Computed values

At the r²SCAN level, Ba$_{2}$SI$_{2}$ (Ibam) (ε_[010] = +3%, uniaxial) shows a calculated band gap of 2.91 eV.